First-principles data

| Crystal | Space group | Case | Method | Defect formation enthalpy ΔHf [eV] |
|---|---|---|---|---|
| tetragonal YNi2B2C | I4/mmm, No. 139 | neutral Ni vacancy (V_Ni), 30-atom cell, from the pure elements | SevenNet-0 (machine-learned potential) | 1.6 |